Simulation summary

With GAM, we obtain for a neutral hafnium-on-niobium antisite defect (HfNb) in CHf2N3Nb2 (space group P4/mmm, no. 123) (32-atom supercell, elemental reference states) (remark: doubtful: it includes the strain energy of another functional's geometry) an E_form of -1.36 eV.
Calculations on a neutral vacant aluminum site (VAl) (site 5 of 6) in Al6As3P2Sb (space group P3m1, no. 156) (48-atom supercell, elemental reference states) with AM05 (remark: doubtful: it includes the strain energy of another functional's geometry) yield an E_form of 3.03 eV.
With HSE06+D3(BJ), we obtain for a neutral nitrogen interstitial defect (N_i) in Hf3ScTe8 (space group C2/m, no. 12) (24-atom supercell, elemental reference states) (remark: doubtful: it includes the strain energy of another functional's geometry) an E_form of 0.78 eV.
With r²SCAN, we obtain for a neutral vacant platinum site (VPt) (site 1 of 3) in AlPt4Si3Sr2 (space group P-4m2, no. 115) (30-atom supercell, elemental reference states) an E_form of 1.84 eV.
With r2SCAN+SOC, we obtain for a neutral zinc-on-platinum antisite defect (ZnPt) in PdPt2Zn4 (space group I4/mmm, no. 139) (28-atom supercell, elemental reference states) an E_form of 1.38 eV.
Calculations on a neutral vacant nitrogen site (VN) in Ba3NSn (space group P6_3/mmc, no. 194) (30-atom supercell, elemental reference states) with PET-OMat-S (machine-learned potential) yield an E_form of 0.51 eV.
With r²SCAN, we obtain for a neutral sulfur-on-selenium antisite defect (SSe) in MgS2SeZn2 (space group Cm, no. 8) (36-atom supercell, elemental reference states) an E_form of -0.31 eV.
Calculations on the neutral barium self-interstitial (Ba_i) in BaCdOPo (space group P6_3mc, no. 186) (32-atom supercell, elemental reference states) with WC (remark: doubtful: it includes the strain energy of another functional's geometry) yield an E_form of 1.70 eV.